Compound & Symmetry & Case & Functional & Remark & ΔE$_f$ [eV] \\
\hline
Nb$_4$N$_3$ & #139 & point defect V$_\text{Nb}^{×}$, lowest-energy Nb site, referenced to elemental Nb & PBEsol on rescaled r2SCAN geometries & not checked against measurements & 2.04 \\